Computed values

- Sb2TeSe2 (R3m): hybrid DFT (HSE06) calculated energy gap 0.65 eV
- Ca18Ga17AlSe18S27 (P3m1): hybrid DFT (HSE06) calculated energy gap 1.93 eV
- ordered AlSb0.75As0.25 (I-42m): hybrid DFT (HSE06) calculated energy gap 1.67 eV
- HgSn3SbP (P21/m): DFT (r2SCAN) calculated energy gap 0.00 eV
- double perovskite LiLa2ReO6: hybrid DFT (HSE06) calculated energy gap 1.56 eV
- NaCH2ON5·2H2O (C2/c): hybrid DFT (HSE06) calculated energy gap 5.06 eV
- Bi2SeS5 (Cmcm): hybrid DFT (HSE06) calculated energy gap 0.40 eV
- BaLaAgSe3 (Cmcm): DD-RSH-CAM with spin-orbit coupling calculated energy gap 2.42 eV